DFT results

When MoCrMn4 (F-43m) is calculated with r2SCAN meta-GGA, the imaginary part of the interband dielectric function at 3 eV is 21 and the imaginary part of the interband dielectric function at 5 eV is 10.